Simulation summary

r2SCAN ΔSCF gives a Na_i-Zn_Si pair in diamond cubic Si (charge -1, atom: Si with 3 Si at 2.33 to 2.41 Å, 1 Zn at 2.45 Å and 1 Na at 2.72 Å, 2.4 Å from the defect) (remark: such values missed their lab check; one k-point can split like atoms by about 0.3 eV; the frozen core may make Si's shifts 10 to 20% too large) a ΔBE(Si 2p) vs. defect-free bulk of -0.91 eV, an initial-state contribution to the Si 2p core-level shift relative to the perfect crystal of -0.87 eV and a screening contribution to the Si 2p binding-energy shift with respect to the pristine crystal of -0.04 eV.
ωB97M-V/C-PCM//B3LYP-D4 gives the reaction of H3O⁺(aq) with the SiO2 model cluster Si(OH)2F-OSiH3 that hydrolyzes the Si–O bond (no further explicit waters, etchant at 1 mol/L, associative path) (remark: this method missed its lab check; the change with temperature is unreliable; with so few waters the separated reactants lie too high, so the etchant seems too reactive) a log10 of the per-bond transition state theory rate in s⁻¹ at 80 °C in 1 M etchant of 1.6 and a log10 of the per-bond transition state theory rate in s⁻¹ at 160 °C in 1 M etchant of 2.6.
r2SCAN-D4//ωB97X-D3(BJ) predicts that the H-loss channel forming MoO⁻ in DEA to gaseous Mo(O)H (remark: not checked against measurements; a ground state's spin is unsure) has a 0 K thermochemical limit for the reaction of 2.00 eV.
ωB97M-V//ωB97X-D3(BJ) gives the gas-phase dissociative ionization e⁻ + InEt2(hmds) → InEt(hmds)⁺ + C2H5 + 2 e⁻ (hmds: bis(trimethylsilyl)amido) (remark: not checked against measurements) a 0 K thermochemical limit for the reaction of 8.12 eV.
HSE06 hybrid DFT gives interstitial oxygen in amorphous gallium zinc oxide (Ga:Zn = 1:5) (at a site where it rests at charge 0 as a peroxide ion, with O bonded to Ga at 1.93 Å, Zn at 2.03 Å, Zn at 2.18 Å, and O bonded to Zn at 2.07 Å, Ga at 2.25 Å) (remark: a learned potential made the glass; not checked against measurements, and a related check on crystals missed; the RPA puts such levels lower in energy; one site in one model) a (0/−2) CTL below the CBM of 1.23 eV.
r2SCAN meta-GGA predicts that C on O's site next to C on Si's site in α-quartz SiO2 in P3221 (charge +2, C1 symmetry, local vibrational mode: the 3rd highest of 4) (remark: its lab check passed, but had no case like this) has a ¹²C→¹³C isotope shift of the harmonic frequency with both defect C atoms substituted of -29.9 1/cm.
HSE06 on r2SCAN geometries gives a Zn atom (neighbours O at 2.00, 2.01 and 2.02 Å; H at 1.66 Å; nearest metal Ga at 3.06 Å; 1.66 Å from the defect) at an O vacancy holding one H (charge +1; as H on metal; the missing O was bonded to 3 In and 1 Zn; nearest metals Zn at 1.8 Å, In at 2.1 Å, In at 2.5 Å, In at 2.6 Å and Zn at 3.6 Å) in amorphous phase of In-Ga-Zn-O with 3:1:2 cation stoichiometry (remark: such values missed their lab check; a learned potential made the glass) a QCC C_Q for Zn-67 of -7.4 MHz and a ηQ of 0.55.
RPBE//rev-vdW-DF2 gives breakdown of CH3NC(CH3)(O)NCH3 already adsorbed on ruthenium (10-15) into CH3NC(CH3)O* and CH3N* (remark: the top lies below the separated reactants or products) an activation energy from the adsorbed reactant of -0.01 eV.
HSE06 on r2SCAN geometries predicts that an In atom (bonded to 5 O; 3.08 Å from the defect) at interstitial H (charge -1; as a hydroxyl; nearest metals Ga at 2.7 Å, Zn at 2.7 Å, In at 2.9 Å, In at 2.9 Å and In at 3.1 Å) in amorphous phase of In-Ga-Zn-O with 2:2:1 cation stoichiometry (remark: such values missed their lab check, which had only other elements; a learned potential made the glass; metals trap two of the electrons, and in HSE06 such forms are almost never as stable as charge +1) has a QCC C_Q for In-115 of 155 MHz.
ωB97X-D3(BJ) gives gaseous Co(CO)2(NO)(OH2)⁺ (doublet, cation of: aquadicarbonyl(nitrosyl)cobalt) a largest C–Co–N bond angle of 109 deg, a smallest angle between Co–C and Co–O bonds at the same Co atom of 102 deg, a largest C–Co–O bond angle of 114 deg and a N–Co–O angle of 128 deg.
r2SCAN+rVV10 gives a top Al atom (originally bonded to 3 O and 3 F) carrying 1 TMEDA (TMEDA = tetramethylethylenediamine) on fluorinated α-Al2O3(0001) with 15.3×10¹⁴ F/cm² (in-plane supercell area: 1.37 nm2) (remark: a state may be metastable) a QTAIM charge of the Al atom of 2.60 e, a total ligand charge by Bader partitioning of 0.13 e, a Δz of the Al atom (positive outward) of 1.81 angstrom, a length of the shortest bond between Al and a surface atom of 1.71 angstrom and a number of bonds still linking the Al atom to the surface of 3.
DFT (PBEsol) gives the band of the Mo-N stretch of NH2 bonded to Mo (one mode per cell) at the reacting site after the step N-MoF5* + NH3 → N-MoF4(NH2)* + HF (earlier: MoF6 binds at N-H and loses F as HF; one surface proton had also moved) on β-Si3N4(0001) surface terminated with 6.0 NH2 and 6.0 NH per nm² (slab model with a cell area of 1.5 nm²) (remark: not checked against measurements; the product may have lower forms; less sure, as it couples to atoms that were held) an out-of-plane IR intensity per cell of 42 km/mol.
PBEsol ΔSCF on r2SCAN geometries gives a F_O-Al_Zr pair in monoclinic ZrO2 (charge 0, on the O site with 3 Zr at 2.05 to 2.16 Å, atom: Al with 5 O at 1.84 to 2.00 Å and 1 F at 2.36 Å, part of the defect) (remark: such values missed their lab check, which had only other elements) an Al 2p XPS chemical shift vs. Al on the Zr site (q = -1) of 0.26 eV.
scalar-relativistic r2SCAN gives an isolated Rh⁰–Os⁰ atom pair (in the lowest electronic state located) a relative energy E_rel of the second-lowest vs. the lowest electronic configuration found at 0.9 Å of 0.12 eV, a relative energy E_rel of the second-lowest vs. the lowest electronic configuration found at 1 Å of 0.12 eV, a relative energy E_rel of the second-lowest vs. the lowest electronic configuration found at 1.1 Å of 0.11 eV, a relative energy E_rel of the second-lowest vs. the lowest electronic configuration found at 1.2 Å of 0.53 eV, a relative energy E_rel of the second-lowest vs. the lowest electronic configuration found at 1.3 Å of 0.88 eV and a relative energy E_rel of the second-lowest vs. the lowest electronic configuration found at 1.6 Å of 0.61 eV.
HSE06 on r2SCAN geometries gives a Ga atom (with a share of the trapped electrons; neighbours O at 1.86, 1.88 and 2.03 Å; nearest metal Zn at 2.42 Å; 1.43 Å from the defect) at an O vacancy (charge 0; the missing O was bonded to 1 Ga and 2 Zn; nearest metals Ga at 1.4 Å, Zn at 1.8 Å, Ga at 2.9 Å, Zn at 3.1 Å and Ga at 3.8 Å) in amorphous InGaZnO4 of low density (5.53 g/cm³) (remark: such values missed their lab check; a learned potential made the glass) a nuclear quadrupole coupling constant C_Q of ⁷¹Ga of -28.5 MHz and a ηQ of 0.82.
HSE06 on r2SCAN geometries gives the 4H polytype of SiC (P6₃mc) with nitrogen substituted for 2.08% of its carbon atoms (1.0×10²¹ dopants per cm³) (charge-neutral periodic doping, quasicubic site bonded to 4 silicon atoms, cell fixed to the undoped r2SCAN lattice, dopant site symmetry 3m, no spin-orbit interaction) (remark: not checked against measurements; another form is close in energy, and other methods may prefer it) a doping-induced shift of the lowest level of the split conduction band edge of -0.347 eV, an unfolding weight of the lowest-energy CBM sublevel of 29 %, a change in energy on doping of the second-lowest level arising from the conduction band edge splitting of -0.022 eV and a CB-edge spectral weight in the 2nd-lowest split level of 66 %.
optB88-vdW//rev-vdW-DF2 predicts that breakdown of CHCCHCO already adsorbed on rhodium (111) into CHCCH* and CO* (remark: not checked against measurements) has a ΔE of reaction with adsorbates at infinite separation of -0.73 eV.
DFT-LDA gives perovskite SrTiO3 ((001) film at -1% biaxial strain, space group I4cm, pseudocubic axes a ≤ b) (remark: not checked against measurements) a lattice constant a of 3.815 angstrom, a cell parameter along the b axis of 3.815 angstrom, a c-axis length of 3.896 angstrom, a cell volume divided by the number of formula units of 56.70 Å³ and a mean metal–anion–metal bridging angle between octahedra of 170.4 deg.
ωB97M-V/SMD//B3LYP-D4 predicts that the aqueous cleavage of the Sn-O bond of Sn(OH)3-OGa(OH)2(H2O) (a cluster model of an oxide of In, Ga, Zn or Sn, such as IGZO or ITO) by water (3 further explicit waters, in pure water, hydrolysis) (remark: this method missed its lab check; the change with temperature is unreliable; the metal has fewer neighbors than in many solids, so may react far more easily than its film; the metal may hold too few waters; ωB97M-V's barriers on metals are below measured ones; forms with a further bridge, which can be much lower, were left out) has a ΔG‡ at 80 °C (maximum rise in G from the reactants or any prior minimum) of 46.6 kJ mol⁻¹, a base-10 logarithm of the per-bond Eyring rate (s⁻¹) in neat water at 80 °C of 6.0, a ΔG‡ at 160 °C (maximum rise in G from the reactants or any prior minimum) of 48.1 kJ mol⁻¹ and a base-10 logarithm of the per-bond Eyring rate (s⁻¹) in neat water at 160 °C of 7.2.
PW6B95-D3(BJ)//ωB97X-D3(BJ) predicts that the reactant complex of the gas-phase abstraction Ru(dmpd)2 + OH → Ru(CH3C(CH2)CHC(CH2)CH2)(dmpd) + H2O (doublet; dmpd: 2,4-dimethylpentadienyl) (remark: not checked against measurements) has a ΔH(298 K) relative to separated reactants of -102.8 kJ mol⁻¹.
r2SCAN meta-GGA gives HfSn in P213 (r2SCAN structure) (remark: the lattice has imaginary phonons at 295 K in one or more functionals) a mean Fermi velocity vF of 3.49 ×10⁵ m/s.
r2SCAN meta-GGA gives S replacing Al at the coincidence heterointerface of NiAl(110) and the Si-terminated (111) face of 3C-SiC (interfacial solute density of one atom per 1.16 nm², 10:14 surface cells in coincidence at 10.9°, SiC side strained by 1.4% and -0.6%) (remark: not checked against measurements; an idealized interface, with no sites tried inside the SiC) a minimum segregation energy over all sites, relative to a substitutional site in bulk NiAl (negative if bound) of -2.02 eV.
transition-state theory on r2SCAN+rVV10 gives the reaction Si2H6(g) → Si2H5* + H* (dissociative adsorption; Si2H5 goes to the Ga atom and H to the Si atom) at the two atoms of one dimer (bare Si and bare Ga) on 2×1-reconstructed clean Si(001) (2.36 nm² simulation cell) (remark: this method missed its lab check on barriers; one fragment hasn't reached its own site) a log10(k/s⁻¹) from the adsorbed state at 800 °C of 10.1 and a log10(k/s⁻¹) from the adsorbed state at 1000 °C of 10.4.
optB86b-vdW on r2SCAN geometries gives vacancy-mediated Cu diffusion in RuTi in Pm-3m, #221 (substituting for Ti, as a complex with a vacant Ti site) (remark: the same calculation in r2SCAN missed its lab check; may not be converged with the cell's size; an upper bound) an Ea for diffusion at constant cv of 3.10 eV.
r2SCAN meta-GGA predicts that an O atom (bonded to 2 In and 1 Ga at 1.86 to 2.10 Å) in amorphous phase of In-Ga-Zn-O with 4:2:3 cation stoichiometry (no defects, quench #3) (remark: such values missed their lab check; a learned potential made the glass) has a C_Q(¹⁷O) of 6.33 MHz and a ηQ of 0.12.
r2SCAN meta-GGA predicts that N on O's site in amorphous In-Ga-Zn oxide (In:Ga:Zn = 2:1:3) (charge +1, as N bonded to an O, with O bonded to In at 2.20 Å, In at 2.31 Å, and N bonded to Ga at 1.89 Å, Zn at 1.96 Å, In at 2.18 Å) (remark: a learned potential made the glass) has a d(O–N) of 1.523 angstrom, a harmonic wavenumber of the highest localised defect vibration (host immobilised) of 772 1/cm, a net charge on that O (Bader partitioning) of -0.86 e and a net charge on that N (Bader partitioning) of -0.91 e.
r2SCAN+rVV10 predicts that a parallel bilayer of H-MoTe2 in AbA BcB stacking (under a vertical pressure of 8 GPa, sites lettered from the bottom, anions in capitals) (remark: not checked against measurements) has a Γ-point valence band edge referenced to the upper vacuum level of -4.416 eV, a share of the VBM partial charge density in layer 1 from the bottom of 47 %, a share of the VBM partial charge density in layer 2 from the bottom of 53 %, a conduction band minimum at K relative to the top vacuum level of -4.143 eV, a proportion of the conduction-band-edge state localised in layer 1 from the bottom of 100 % and a proportion of the conduction-band-edge state localised in layer 2 from the bottom of 0.00 %.
r2SCAN + Landauer transport gives the Σ11 (441)/(-2-25)[1-10] asymmetric tilt grain boundary in fcc Ir (remark: this method missed its lab check; may not be converged) a RA of 0.589 fΩ m², a mean electron reflectance with the (441) grain as the incident side of 53.9 %, a mean electron reflectance with the (-2-25) grain as the incident side of 54.5 % and a specific Landauer conductance (per unit area) of 0.9212 ×10¹⁵ S/m².
r2SCAN+rVV10 predicts that a perovskite cell of 4 SrTiO3 units with 3 of its strontium atoms replaced by barium (lowest arrangement found, (001) film at +1% biaxial strain, space group Pmm2) (remark: not checked against measurements; for one orientation of the dopants) has an elastic strain energy relative to the stress-free state of 4.1 meV per formula unit and an in-plane stress (σxx + σyy)/2 (tensile positive) of 1.2 GPa.
rev-vdW-DF2 gives the reaction Rh(C2H4)2Cp(g) → Rh(s) + 23/4 C(s) + 13/4 CH4(g) (remark: this method missed its lab check, putting depositions too far uphill) a ΔE_rxn (electronic) of -4.73 eV, a Gibbs free energy of reaction at 200 °C and 1 bar partial pressure of each gas of -6.01 eV, a Gibbs free energy of reaction at 300 °C and 1 bar partial pressure of each gas of -6.25 eV and a Gibbs free energy of reaction at 400 °C and 1 bar partial pressure of each gas of -6.48 eV.
ωB97M-V/C-PCM//B3LYP-D4 gives aqueous-phase Si–N bond cleavage by H2O in the silicon nitride model cluster Si(NH2)2F-NHSiH3 (no further explicit waters, etchant at 1 mol/L, associative path) (remark: this method missed its lab check; probably overstates the barrier, as another protonated group would leave first; ωB97M-V's Si-N barriers are far below those from measured etch rates) a ΔG‡ at 25 °C (maximum rise in G from the reactants or any prior minimum) of 122.8 kJ mol⁻¹ and a base-10 logarithm of the per-bond Eyring rate (s⁻¹) in neat water at 25 °C of -8.7.
ωB97M-V//ωB97X-D3(BJ) predicts that the reaction GeH2Cl2⁺(g) → GeHCl2⁺(g) + H(g) (remark: not checked against measurements) has an energy change on dissociation at 0 K of 0.64 eV.